| Compound | Space group | Theory | Formation energy [eV atom⁻¹] |
|---|---|---|---|
| sodium lithium copper hydride (NaLi2CuH4) | I-42m | r²SCAN | -0.29 |
| MgPd6Cu5 intermetallic | Immm | r²SCAN | -0.26 |